DFT results

optB88-vdW//r²SCAN+rVV10 gives the reaction O-H* + Y(MeCp)3 → O-Y(MeCp)2* + MeCpH (Y(MeCp)3 = tris(methylcyclopentadienyl)yttrium) at a full inhibitor layer of aniline (bound by aniline + OH* → C6H6N* + H2O; 4.2 per nm²), less one molecule per cell, on amorphous HfO2 with 6.7 OH per 100 Å² of surface (1.19 nm² periodic slab model) (remark: not checked against measurements; a surface atom is drawn up, over an unknown barrier; one patch of a glass that a learned potential made) a reaction energy with the products still adsorbed, referenced to the separated reactants of 0.55 eV.
r²SCAN+rVV10 gives the reaction Cu(hfac)2 → C10HCuF12O4* + H* (by C-H scission; Cu(hfac)2 = bis(hexafluoroacetylacetonato)copper) at a full inhibitor layer of (dimethylamino)trimethylsilane (bound by SiMe3(NMe2) → SiC5H14N* + ½ H2; 1.9 per nm²) on bare Ru(0001) (1.57 nm² cell) (remark: not checked against measurements; the inhibitors move aside, over an unknown barrier) a reaction energy with the products still adsorbed, referenced to the separated reactants of -1.13 eV.
optB88-vdW//r²SCAN+rVV10 predicts that the reaction Ru(EtCp)2 → Ru(EtCp)* + EtCp* (Ru(EtCp)2 = bis(ethylcyclopentadienyl)ruthenium) on H/Co(0001) (θ = 1 ML, fcc hollows) (0.84 nm² periodic slab model) (remark: not checked against measurements) has a reaction energy with the products still adsorbed, referenced to the separated reactants of 0.31 eV.
optB88-vdW//r²SCAN+rVV10 predicts that the reaction MoO2Cl2 → MoO2Cl* + Cl* on (2×1)-O/W(110) with 1/2 ML of O at 3-fold sites (1.13 nm² periodic slab model) (remark: not checked against measurements; a structure isn't fully relaxed; other bonds change too) has an adsorbed-product state energy with respect to the isolated reactants (with annealing of the surface) of -2.37 eV.
rev-vdW-DF2//r²SCAN+rVV10 gives the reaction [C5H7O2]* + Ru(PhEt)(Et-chd) → [C5H7O2]Ru(PhEt)* + Et-chd (Ru(PhEt)(Et-chd) = (1-ethyl-1,4-cyclohexadiene)(ethylbenzene)ruthenium) at a full inhibitor layer of acetylacetone (enol) (bound by Hacac → C5H7O2* + ½ H2; 2.7 per nm²), less one molecule per cell, on clean (111) facet of Cu (1.48 nm² periodic slab model) (remark: not checked against measurements) a reaction energy between isolated reactants and isolated products of -0.17 eV.
optB88-vdW//r²SCAN+rVV10 predicts that the reaction MoCl5 → MoCl4* + Cl* at a full inhibitor layer of butanethiol (bound by BuSH → C4H9S* + ½ H2; 6.5 per nm²), less one molecule per cell, on clean NiAl(110) surface (0.92 nm² periodic slab model) (remark: not checked against measurements; the inhibitors move aside, over an unknown barrier; the reference layer relaxed to a lower form) has a reaction energy with the products still adsorbed, referenced to the separated reactants of -0.72 eV.
optB88-vdW//r²SCAN+rVV10 gives the reaction CoCp(CO)2 → Co(C5H5)(CO)* + CO (CoCp(CO)2 = dicarbonyl(cyclopentadienyl)cobalt) at a full inhibitor layer of acetic acid (bound by AcOH + OH* → C2H3O2* + H2O; 3.4 per nm²) on amorphous SiO2 with 4.1 OH per 100 Å² of surface (1.45 nm² periodic slab model) (remark: not checked against measurements; one patch of a glass that a learned potential made; the slab has a lower form) a reaction energy with the products still adsorbed, referenced to the separated reactants of 1.51 eV and a reaction energy between isolated reactants and isolated products of 1.72 eV.
r²SCAN+rVV10 gives the reaction EtI → C2H4I* + H* (by C-H scission, with the H going to the surface's N; EtI = iodoethane) on clean TiN(100) surface (1.16 nm² periodic slab model) (remark: not checked against measurements) a reaction energy with the products still adsorbed, referenced to the separated reactants of 0.12 eV.
rev-vdW-DF2//r²SCAN+rVV10 predicts that the reaction O-[C4H12NSi]* + Hf(NMe2)4 → O-Hf(NMe2)3* + [C4H12NSi]NMe2 (Hf(NMe2)4 = tetrakis(dimethylamido)hafnium) at a full inhibitor layer of bis(dimethylamino)dimethylsilane (bound by SiMe2(NMe2)2 + H* → SiC4H12N* + C2H7N; 2.8 per nm²), less one molecule per cell, on wurtzite CoO(0001) with 5.7 bridging OH per nm² (a model of cobalt's native oxide) (1.40 nm² cell) (remark: not checked against measurements; this method nearly closes the oxide's gap) has a reaction energy between isolated reactants and isolated products of -0.25 eV.
r²SCAN+rVV10 predicts that the reaction [C4H9S]* + ZnEt2 → Et* + [C4H9S]ZnEt* (ZnEt2 = diethylzinc) at a full inhibitor layer of butanethiol (bound by BuSH → C4H9S* + ½ H2; 5.9 per nm²), less one molecule per cell, on clean (110) facet of Mo (1.54 nm² periodic slab model) (remark: not checked against measurements) has a reaction energy with the products still adsorbed, referenced to the separated reactants of -0.46 eV.
r²SCAN+rVV10 predicts that the reaction Ru(C5H5)(CO)2* + H2 → RuH(CO)2* + CpH on β-Si3N4(0001) with 6.0 OH and 6.0 NH per nm², carrying the product of O-H* + RuCpEt(CO)2 → O-Ru(C5H5)(CO)2* + C2H6 (1.50 nm² periodic slab model) (remark: not checked against measurements; the slab has a lower form) has a reaction energy with the products still adsorbed, referenced to the separated reactants of 0.21 eV, a reaction energy between isolated reactants and isolated products of 1.62 eV, an E(separated products) − E(separated reactants), with the surface annealed of 1.18 eV and a desorption energy E_des of the gas-phase product of 1.41 eV.
optB88-vdW//r²SCAN+rVV10 gives the reaction [C5H4N]H* + MoCl5 → [C5H4N]MoCl4* + HCl at a full inhibitor layer of pyridine (bound by pyridine → C5H4N* + H*; 2.0 per nm²) on Mo native oxide, modeled as a-MoO3 with 4.1 OH/nm² (1.46 nm² periodic slab model) (remark: not checked against measurements; may be too low, as electrons probably enter the slab's coarsely sampled conduction band; one patch of a glass that a learned potential made) a reaction energy between isolated reactants and isolated products of -1.80 eV.
HSE06-D3(BJ)//r²SCAN+rVV10 with a ωB97M-V cluster correction predicts that the reaction Cl* + Hf(NEtMe)4 → NEtMe* + HfCl(NEtMe)3 (Hf(NEtMe)4 = tetrakis(ethylmethylamido)hafnium) on Si(100)-(2×1), with one Cl on each dimer atom (1.18 nm² cell) (remark: not checked against measurements; the gaseous product is hardly bound there) has a reaction energy with the products still adsorbed, referenced to the separated reactants of -0.01 eV.
HSE06-D3(BJ)//r²SCAN+rVV10 predicts that the reaction Ru(cymene)(chd) → C16H21Ru* + H* (by C-H scission, and then H2O leaves to the gas, taking the surface's OH with it; Ru(cymene)(chd) = (1,3-cyclohexadiene)(p-cymene)ruthenium) on Cu2O(100) slab with 5.6 bridge-bonded OH per nm² (native Cu oxide model) (1.43 nm² periodic slab model) (remark: not checked against measurements; the gaseous product is hardly bound there) has a reaction energy with the products still adsorbed, referenced to the separated reactants of 0.15 eV.
optB88-vdW//r²SCAN+rVV10 gives the reaction F* + HfCl4 → Cl* + HfFCl3 at a full inhibitor layer of aniline (bound by aniline → aniline*; 0.9 per nm²) on a-Al2O3 (F coverage: 7.2 nm⁻²) (1.11 nm² periodic slab model) (remark: not checked against measurements; in the adsorbed product the ligand only bridges to the surface; one patch of a glass that a learned potential made; the slab has a lower form) a reaction energy with the products still adsorbed, referenced to the separated reactants of -1.29 eV.
HSE06-D3(BJ)//r²SCAN+rVV10 predicts that the reaction O-H* + Hf(NMe2)4 → O-Hf(NMe2)3* + HNMe2 (Hf(NMe2)4 = tetrakis(dimethylamido)hafnium) on Si0.5Ge0.5(100), with OH on each dimer's Si and H on its Ge, on alternate sides of the row (1.22 nm² cell) (remark: not checked against measurements; one random arrangement of the alloy) has a reaction energy with the products still adsorbed, referenced to the separated reactants of -2.34 eV, a reaction energy between isolated reactants and isolated products of -1.63 eV and a desorption energy E_des of the gas-phase product of 0.71 eV.